Calculated properties

r2SCAN+rVV10 run on amorphous SiO2 with 1.4 free OH per nm², top Si atom (originally bonded to 4 O) carrying 2 Me2amd (the surface has 2 H on its O atoms; Me2amd = N,N'-dimethylacetamidinate), 1.45 nm² cell (remark: a state may be metastable; another Si also takes a fifth neighbour, which the equation doesn't show; one patch of a glass that a learned potential made; the site is in a strained three-membered ring; the surface is metastable, as it has a lower form) finished: outward shift of the Si atom = 1.84 Å, number of bonds still linking the Si atom to the surface = 1